Simulation summary

monoclinic AsPS3Sb4Te [Cm] / PET-OMAD-S (machine-learned potential) (remark: doubtful: it includes the strain energy of another functional's geometry) / alloy formation enthalpy from the Cm parent compounds Sb4As2TeS3 and Sb4P2TeS3: 5.798 meV/atom